| compound | space group | system | experimental value | functional | remark | result |
|---|---|---|---|---|---|---|
| WNbTe4 | P-6m2, hexagonal | - | - | r2SCAN+rVV10 | - | heat of formation -0.3 eV per atom |
| ordered InGa0.5Al0.5O3 | Cm, monoclinic | +2.25% shear strain between [100] and [010] | - | optB88-vdW | - | computed min. direct gap 2.080 eV |
| zinc-blende AlP | F-43m | +0.75% uniaxial strain along [001] | unstrained AlP (F-43m): band gap 2.4 eV (300 K) | HSE06 hybrid DFT | - | computed bandgap energy 2.3 eV |
| Cu4WTi | F-43m, cubic | - | - | EAM (force field) | - | modulus of rigidity (Hill average) 66.31 GPa; polycrystalline Young's modulus (Hill) 173.9 GPa; C11 223.5 GPa; C12 119.2 GPa; C44 77.88 GPa; Poisson's ratio (Voigt–Reuss–Hill average) 0.312 |
| Ag3Na3Li2Se4 | Cm, monoclinic | - | - | RPBE | - | m_e* 0.21 mₑ |
| In2YAlN4 | Pm | - | - | DFT (PBEsol) | - | Y-site bond length averaged over the 4 nearest neighbours 2.210 Å |
| GeSb2SeTe3 | - | isolated sheet, +3.6% uniaxial strain in its plane, at right angles to a shortest lattice vector | - | DFT-LDA | doubtful | electron affinity (EA) 5.4 eV |
| SrAl2Si2 | P-3m1 | - | - | PBE+D3 | doubtful: it includes the strain energy of another functional's geometry | heat of formation -0.3 eV per atom |